{"compound": "aqueous-phase scission of the tungsten–oxygen bond in WO2(OH)-OWO2OH (a molecular model for WO3) by HF", "system": "4 additional explicit waters, etchant concentration 1 mol/L, via initial coordination of the entering group to the metal", "method": "B3LYP-D4/C-PCM", "remark": "this method missed its lab check; the metal has fewer neighbors than in many solids, so may react far more easily than its film; the metal may hold too few waters; ωB97M-V's barriers on metals are below measured ones; forms with a further bridge, which can be much lower, were left out", "free energy rise between the two structures that determine the ωB97M-V barrier (25 °C) [kJ mol⁻¹]": 55.2}
{"compound": "the aqueous oxidation of the Ge-Ge bond of Ge(OH)3-GeH3 (a cluster model of germanium) by H2O2 with NH3", "system": "3 further explicit waters, etchant at 1 mol/L, its parts already together, multistep oxidation", "method": "B3LYP-D4/C-PCM", "remark": "this method missed its lab check; ωB97M-V's barriers for Ge and SiGe are far above those from measured etch rates", "free energy rise between the two structures that determine the ωB97M-V barrier (25 °C) [kJ mol⁻¹]": 82.4}
{"compound": "aqueous-phase scission of the vanadium–oxygen bond in VO(OH)2-OVO(OH)2 (a molecular model for V2O5) by H2O2 (whose oxygen–oxygen bond stays intact)", "system": "3 additional explicit waters, etchant concentration 1 mol/L, via initial coordination of the entering group to the metal", "method": "B3LYP-D4/C-PCM", "remark": "this method missed its lab check; the metal has fewer neighbors than in many solids, so may react far more easily than its film; the metal may hold too few waters; ωB97M-V's barriers on metals are below measured ones; forms with a further bridge, which can be much lower, were left out", "free energy rise between the two structures that determine the ωB97M-V barrier (25 °C) [kJ mol⁻¹]": 26.6}
{"compound": "the aqueous cleavage of the Si-N bond of SiF3-N(SiH3)2 (a cluster model of silicon nitride) by H3PO4", "system": "4 further explicit waters, etchant at 1 mol/L, associative path", "method": "B3LYP-D4/C-PCM", "remark": "this method missed its lab check; ωB97M-V's Si-N barriers are far below those from measured etch rates", "free energy rise between the two structures that determine the ωB97M-V barrier (25 °C) [kJ mol⁻¹]": 25.2}
{"compound": "aqueous oxidation of a corner SiF-Si linkage in an H-terminated 10-atom Si cluster that represents the (111) surface, by the HO2⁻ ion", "system": "stepwise oxidative pathway, 1 M etchant, 3 added explicit waters", "method": "B3LYP-D4/C-PCM", "remark": "this method missed its lab check", "free energy rise between the two structures that determine the ωB97M-V barrier (25 °C) [kJ mol⁻¹]": 43.8}
{"compound": "aqueous-phase scission of the cadmium–selenium bond in Cd(OH)(H2O)2-SeH (a molecular model for CdSe) by HBr", "system": "with 3 extra waters treated explicitly, 1 mol L⁻¹ preassembled etchant, metal first coordinates the incoming group", "method": "B3LYP-D4/C-PCM", "remark": "this method missed its lab check; the metal has fewer neighbors than in many solids, so may react far more easily than its film; the metal may hold too few waters; ωB97M-V's barriers on metals are below measured ones", "free energy rise between the two structures that determine the ωB97M-V barrier (25 °C) [kJ mol⁻¹]": 60.8}
{"compound": "oxidation by aqueous H2O2 of the Si–Si bond in silicon modeled as a SiH(SiH3)2–SiH3 cluster", "system": "cluster-continuum, 1 added explicit waters, etchant at 1 M, stepwise oxidative path", "method": "B3LYP-D4/C-PCM", "remark": "this method missed its lab check", "free energy rise between the two structures that determine the ωB97M-V barrier (25 °C) [kJ mol⁻¹]": 147.3}
{"compound": "aqueous-phase scission of the scandium–nitrogen bond in Sc(OH)F(H2O)-NHSc(OH)2(H2O) (a molecular model for ScN) by H3PO4", "system": "3 additional explicit waters, etchant concentration 1 mol/L, via initial coordination of the entering group to the metal", "method": "B3LYP-D4/C-PCM", "remark": "this method missed its lab check; the metal has fewer neighbors than in many solids, so may react far more easily than its film; the metal may hold too few waters; ωB97M-V's barriers on metals are below measured ones; forms with a further bridge, which can be much lower, were left out", "free energy rise between the two structures that determine the ωB97M-V barrier (25 °C) [kJ mol⁻¹]": 54.8}
{"compound": "the aqueous cleavage of the Si-Ge bond of SiH2(OH)-Ge(SiH3)3 (a cluster model of SiGe) by F⁻", "system": "3 further explicit waters, etchant at 1 mol/L, associative path", "method": "B3LYP-D4/C-PCM", "remark": "this method missed its lab check; ωB97M-V's barriers for Ge and SiGe are far above those from measured etch rates", "free energy rise between the two structures that determine the ωB97M-V barrier (25 °C) [kJ mol⁻¹]": 51.5}
{"compound": "NH2O⁻ attack in aqueous solution that breaks the Si–Si bond of Si(OH)-Si at a (111)-type corner of a ten-atom silicon cage passivated with hydrogen", "system": "3 extra explicit H2O, [etchant] = 1 M, associative pathway", "method": "B3LYP-D4/C-PCM", "remark": "this method missed its lab check", "free energy rise between the two structures that determine the ωB97M-V barrier (25 °C) [kJ mol⁻¹]": 57.8}
{"compound": "Si-O hydrolysis aided by F⁻ (aqueous, SiO2 modeled as the cluster Si(OSiH3)3-OH)", "system": "3 extra explicit H2O, [etchant] = 1 M, associative pathway", "method": "B3LYP-D4/C-PCM", "remark": "this method missed its lab check", "free energy rise between the two structures that determine the ωB97M-V barrier (25 °C) [kJ mol⁻¹]": 81.4}
{"compound": "aqueous-phase scission of the hafnium–oxygen bond in Hf(OH)3-OHf(OH)3 (a molecular model for HfO2) by H3PO4", "system": "4 additional explicit waters, etchant concentration 1 mol/L, via initial coordination of the entering group to the metal", "method": "B3LYP-D4/C-PCM", "remark": "this method missed its lab check; the metal has fewer neighbors than in many solids, so may react far more easily than its film; the metal may hold too few waters; ωB97M-V's barriers on metals are below measured ones; forms with a further bridge, which can be much lower, were left out", "free energy rise between the two structures that determine the ωB97M-V barrier (25 °C) [kJ mol⁻¹]": 41.9}
{"compound": "aqueous-phase scission of the gallium–oxygen bond in GaCl2(H2O)-OGa(OH)2(H2O) (a molecular model for Ga2O3) by H2O2 (whose oxygen–oxygen bond stays intact)", "system": "3 additional explicit waters, etchant concentration 1 mol/L, via initial coordination of the entering group to the metal", "method": "B3LYP-D4/C-PCM", "remark": "this method missed its lab check; the metal has fewer neighbors than in many solids, so may react far more easily than its film; the metal may hold too few waters; ωB97M-V's barriers on metals are below measured ones; forms with a further bridge, which can be much lower, were left out", "free energy rise between the two structures that determine the ωB97M-V barrier (25 °C) [kJ mol⁻¹]": 45.5}
{"compound": "breaking of the Si–O bond by an aqueous H2PO4⁻ ion in a Si(NH2)3-OSiH3 cluster representing silicon oxynitride", "system": "3 extra explicit H2O, [etchant] = 1 M, associative pathway", "method": "B3LYP-D4/C-PCM", "remark": "this method missed its lab check; probably overstates the barrier, as another protonated group would leave first", "free energy rise between the two structures that determine the ωB97M-V barrier (25 °C) [kJ mol⁻¹]": 83.1}
{"compound": "the aqueous cleavage of the Si-Si bond of SiH(SiH3)(OH)-SiH3 (a cluster model of silicon) by F⁻ with NH4⁺", "system": "3 further explicit waters, etchant at 1 mol/L, its parts already together, associative path", "method": "B3LYP-D4/C-PCM", "remark": "this method missed its lab check", "free energy rise between the two structures that determine the ωB97M-V barrier (25 °C) [kJ mol⁻¹]": 83.4}
{"compound": "aqueous-phase scission of the tungsten–oxygen bond in WO2(OH)-OWO2OH (a molecular model for WO3) by H3PO4", "system": "no additional explicit waters, 1 M etchant, path with the incoming group binding the metal first", "method": "B3LYP-D4/C-PCM", "remark": "this method missed its lab check; rough, as its top isn't a saddle; the metal has fewer neighbors than in many solids, so may react far more easily than its film; the metal may hold too few waters; ωB97M-V's barriers on metals are below measured ones; forms with a further bridge, which can be much lower, were left out", "free energy rise between the two structures that determine the ωB97M-V barrier (25 °C) [kJ mol⁻¹]": 20.6}
{"compound": "wet-etch cleavage of the Sn–O linkage of Sn(OH)3–OIn(OH)2(H2O) by OH⁻ in water, a cluster model of an oxide of In, Ga, Zn or Sn such as IGZO or ITO", "system": "1 M etchant, +3 explicit H2O, hydrolytic cleavage", "method": "B3LYP-D4/C-PCM", "remark": "this method missed its lab check; the metal has fewer neighbors than in many solids, so may react far more easily than its film; the metal may hold too few waters; ωB97M-V's barriers on metals are below measured ones; forms with a further bridge, which can be much lower, were left out", "free energy rise between the two structures that determine the ωB97M-V barrier (25 °C) [kJ mol⁻¹]": 44.8}
{"compound": "cleavage of the SiF2-O Si-O bond in ring SiF2O(SiH2O) (strained-SiO2 cluster model) by HF in the presence of H3O⁺, in water", "system": "associative reaction path, 1 M etchant as a preformed complex, 3 added explicit waters", "method": "B3LYP-D4/C-PCM", "remark": "this method missed its lab check; rough, as its top isn't a saddle", "free energy rise between the two structures that determine the ωB97M-V barrier (25 °C) [kJ mol⁻¹]": 23.6}
{"compound": "the aqueous cleavage of the Ta-O bond of TaO(OH)2-OTaO(OH)2 (a cluster model of Ta2O5) by HF", "system": "2 further explicit waters, etchant at 1 mol/L, a path on which the metal first binds the new group", "method": "B3LYP-D4/C-PCM", "remark": "this method missed its lab check; the vibrations don't confirm a saddle; the metal has fewer neighbors than in many solids, so may react far more easily than its film; the metal may hold too few waters; ωB97M-V's barriers on metals are below measured ones; forms with a further bridge, which can be much lower, were left out", "free energy rise between the two structures that determine the ωB97M-V barrier (25 °C) [kJ mol⁻¹]": 63.8}
{"compound": "splitting of the Ta–N bond of TaO(OH)2-NHTaO(OH)2 (a molecular model of the oxidised surface of tantalum nitride) on reaction with HF in water", "system": "3 additional explicit waters, etchant concentration 1 mol/L, via initial coordination of the entering group to the metal", "method": "B3LYP-D4/C-PCM", "remark": "this method missed its lab check; the metal has fewer neighbors than in many solids, so may react far more easily than its film; the metal may hold too few waters; ωB97M-V's barriers on metals are below measured ones; forms with a further bridge, which can be much lower, were left out", "free energy rise between the two structures that determine the ωB97M-V barrier (25 °C) [kJ mol⁻¹]": 42.9}
{"compound": "cleavage of Ge–O in Ge(GeH3)(OH)2–OGeH3 by HF2⁻ (aq.), native Ge oxide cluster model", "system": "3 extra explicit H2O, [etchant] = 1 M, associative pathway", "method": "B3LYP-D4/C-PCM", "remark": "this method missed its lab check", "free energy rise between the two structures that determine the ωB97M-V barrier (25 °C) [kJ mol⁻¹]": 47.4}
{"compound": "HF-induced splitting of AlF2(H2O)-NHAl(OH)2(H2O) (AlN model cluster) at its Al–N bond with H3O⁺ as co-reactant under aqueous conditions", "system": "with 3 extra waters treated explicitly, 1 mol L⁻¹ preassembled etchant, metal first coordinates the incoming group", "method": "B3LYP-D4/C-PCM", "remark": "this method missed its lab check; the metal has fewer neighbors than in many solids, so may react far more easily than its film; the metal may hold too few waters; ωB97M-V's barriers on metals are below measured ones; forms with a further bridge, which can be much lower, were left out", "free energy rise between the two structures that determine the ωB97M-V barrier (25 °C) [kJ mol⁻¹]": 47.3}
{"compound": "Si-O cleavage by aqueous HO2⁻ (O-O bond preserved) in a Si(OSiH3)2(OH)-OH cluster representing SiO2", "system": "3 extra explicit H2O, [etchant] = 1 M, associative pathway", "method": "B3LYP-D4/C-PCM", "remark": "this method missed its lab check", "free energy rise between the two structures that determine the ωB97M-V barrier (25 °C) [kJ mol⁻¹]": 81.1}